WC predicts that the point defect Pt_Mg in MgO3Si perovskite (1 in 8) has a M_tot per cell of 2 Bohr magnetons and a maximum atom-resolved spin moment of 1.283 Bohr magnetons.